Task: estimate the PBEsol result for hexagonal CoTi3Zr3S2 (P-62m, hexagonal).
Answer: volume 15.7 Å³/atom

Q: What does HISS give for a Ru atom occupying an Ag lattice site in chalcopyrite AlAgTe2 (1 in 8)?
A: The computed widest gap near the Fermi level is 2.337 eV, the computed gap between filled and empty levels is 2.337 eV, the net spin moment of the cell is 3 μB and the largest spin moment on one atom is 2.397 μB.
In the lab, undoped AlAgTe2 (chalcopyrite, I-42d) shows a band gap of 2.2 eV.

Q: What does PET-OMat-S (machine-learned potential) give for tetragonal Cu2Rh5Mn (I4/mmm, tetragonal) (remark: without LO-TO splitting)?
A: The top optical phonon is 242 cm-1.

Task: estimate the r²SCAN result for Mg2CdHgTe4 (P3m1).
Answer: lattice constant a 4.611 Å and lattice constant c 15.04 Å